Calculated properties

At the r²SCAN+rVV10 level, triclinic C16H13ClO2S [P-1, triclinic] shows a volume per atom of 10 Å3/atom.
According to r2SCAN meta-GGA, cubic Sr2InSbO6 [Fm-3m, cubic] has a volume per atom of 14 Å3/atom.
According to r2SCAN meta-GGA, SrYMg30O32 [P4/mmm] has a volume per atom of 10 Å3/atom.
At the r2SCAN meta-GGA level, tetragonal Fe4RhPd4 [I4/mmm, tetragonal] shows a volume per atom of 14 Å3/atom.